Bi6TeO12 (R-3) (temperature: 900, carriers: electrons, doping: 19) was studied in r²SCAN, where its best-to-worst-axis S²σ ratio at 900 K from AMSET, at the electron concentration that maximizes the best-axis S²σ equals 1.9, its peak n-type ZT at 900 K with an assumed lattice thermal conductivity equals 0.20, its conduction-band deformation potential equals 2.8 eV, its high-frequency dielectric constant used as input to AMSET equals 5.5, its εs (AMSET input) equals 25.9 and its effective polar-mode energy Epo equals 50 meV.